Calculated properties

LiTl2PaSe4 (P2/m)
functional: r2SCAN+rVV10 shifted to the HSE06 gap
refractive index n at 31° from [100] (λ = 589 nm): 2.90
refractive index at 589 nm for light polarized along b: 3.04
RI at 589 nm (14° from the c axis): 3.36

Sr2Ni4Ga3Ge (P-4m2)
functional: r²SCAN
mean Sr Bader volume: 17.4 Å^3
mean Ni Bader volume: 16.8 Å^3
mean Ga Bader volume: 17.8 Å^3
mean Ge Bader volume: 19.6 Å^3

Y2RhIrAl4 (Amm2)
functional: r²SCAN
ε2 at 0.5 eV excluding the intraband (Drude) term: 51
ε2 at 0.75 eV excluding the intraband (Drude) term: 36
ε2 at 1 eV excluding the intraband (Drude) term: 26
ε2 at 1.25 eV excluding the intraband (Drude) term: 23
ε2 at 1.5 eV excluding the intraband (Drude) term: 19
ε2 at 2 eV excluding the intraband (Drude) term: 16

Ba3Bi2Se6 (C2/m)
functional: r2SCAN+rVV10
me* (DOS): 0.89 m₀
effective conduction band density of states (300 K): 2.1e+19 per cm³
energy separation to the next conduction band: 0.86 eV
hole effective mass mh*: 3.4 m₀
hole DOS effective mass: 4.2 m₀
effective DOS Nv (T = 300 K): 2.2e+20 per cm³

La2Y3N4 (C2/m)
functional: r²SCAN
mean La Bader volume: 24.6 Å^3
mean Y Bader volume: 15.6 Å^3
mean N Bader volume: 16.4 Å^3

Pb3WO6 (P21/c)
functional: HSE06
calculated minimum direct band gap: 3.07 eV
bandgap calculated with spin–orbit coupling (SOC): 2.94 eV
calculated smallest same-k valence-to-conduction gap with SOC: 2.95 eV

Rb2Mg3S4 (Ibam)
functional: HSE06
calculated electronic band gap: 4.31 eV

PbScInBr6 (P312)
functional: r2SCAN+SOC
magnitude of the valence-band spin splitting: 82 meV
conduction-band spin splitting Δc: 79 meV